Computed values

Calculations on an Al_Hf–V_O pair at the 180° domain wall lying in the (100) plane of the polar o-phase (Pca2₁) of Hf0.5Zr0.5O2 (with the tetragonal pattern reversed and the polar layers in register, cations ordered in planes that alternate along c, charge +1, defect at (0, 0, 0) and (-0.25, -0.25, 0.25) of the non-polar parent's cell, 3-fold O site, one defect per 51 Å² of wall) with r2SCAN+rVV10 (remark: not checked against measurements; uncorrected for its images' field, which can attract the wall) yield a magnitude of the energy change of the defect from one domain to the other of 0.017 eV. With PBEsol on r2SCAN+rVV10 geometries, we obtain for a vacancy of oxygen at the 180-degree domain wall on (010) in polar orthorhombic (Pca21) HfO2 (with the tetragonal pattern reversed and the polar layers in register, which is locally Pbca, charge +2, defect at (0.25, 0.25, 0.25) of the non-polar parent's cell, 4-fold O site, one defect per 53 Å² of wall) (remark: not checked against measurements; uncorrected for its images' field, which can attract the wall) a magnitude of the energy change of the defect from one domain to the other of 0.000 eV. With r2SCAN+rVV10, we obtain for a vacancy of oxygen at the 180-degree domain wall on (100) in polar orthorhombic (Pca21) Hf0.5Zr0.5O2 (with the tetragonal pattern reversed and the polar layers in register, cations ordered in planes that alternate along c, charge +2, defect at (0.25, 0.75, 0.25) of the non-polar parent's cell, 3-fold O site, one defect per 51 Å² of wall) (remark: not checked against measurements; uncorrected for its images' field, which can attract the wall) a magnitude of the energy change of the defect from one domain to the other of 0.010 eV.